Simulation summary

formula & space group & system & theory & remark & result \\
\hline
Ag$_{2}$ZnSiO$_{4}$ & Pc, No. 7 & - & PBEsol & doubtful & reciprocal of the direction-averaged inverse hole effective mass 3.270 m₀ \\
VPtS$_{2}$Se$_{2}$ & Pm, No. 6 & on the lattice of TaPtS2Se2 & vdW-DF-cx & - & mean density of states in a window of roughly ±0.2 eV centred on E$_{F}$ 0.401 states/eV per atom; spin polarization ratio near the Fermi energy 72.65 %; highest spin moment of any atom 1.083 Bohr magnetons \\
magnesium gold phosphide Mg$_{2}$Au$_{5}$P$_{2}$ & P4/mmm, No. 123 & - & HSE06 & - & atomic volume 17.8 Å³ per atom \\
ordered Al$_{0.25}$Ga$_{0.75}$As$_{0.25}$Sb$_{0.75}$ & P3m1, No. 156 & -2% biaxial strain in the (0001) plane & PBEsol & - & mean density of states in a window of roughly ±0.2 eV centred on E$_{F}$ 0.031 states/eV per atom; strain energy E$_{s}$ 9.341 meV per atom; average in-plane stress (tensile positive) -2.718 GPa \\
Fe3Sn2Ge & P6/mmm & spins up-up-down & LDA & doubtful & magnetic moment 0.21 Bohr magnetons per atom \\
Fe$_{7}$Co$_{3}$PdNi$_{3}$ intermetallic & P4mm, No. 99 & - & PBEsol & - & atomic volume 11.2 Å³ per atom \\
Ag$_{2}$HfSO$_{6}$ & Fm-3m, No. 225 & - & PBEsol & - & calculated E$_{g}$ 1.90 eV \\
calcium scandium silver sulfide Ca$_{2}$ScAgS$_{4}$ & P2/m, No. 10 & +2.4% uniaxial strain along [100] & PBEsol & doubtful: the gap is so narrow that the bands may be inverted & effective mass of electrons 0.54 m₀ \\
lanthanum bismuth oxide LaBiO$_{4}$ & C2/c, No. 15 & - & HSE06 & - & atomic volume 14.7 Å³ per atom \\
ZrSn$_{2}$S$_{3}$Se$_{3}$ & R3, No. 146 & - & rev-vdW-DF2 & - & calculated direct band gap 0.702 eV \\
strontium zirconium selenide (SrZrSe$_{3}$) & Pnma, No. 62 & -0.5% uniaxial strain along [001] & r2SCAN & - & longest Sr–neighbour distance in the first coordination sphere 3.437 Å; mean ε$_{trans}$ 0.176 % \\
magnesium tantalum vanadium oxide MgTaVO$_{6}$ & Cm, No. 8 & - & LDA+U & - & calculated E$_{g}$ 2.57 eV \\